Computed values

1. gaseous Sc(tBu)Cl2⁺, doublet, rearranged, cation of: (tert-butyl)dichloroscandium: ωB97X-D3(BJ) shortest scandium–carbon distance 2.321 angstrom, shortest scandium–chlorine distance 2.225 angstrom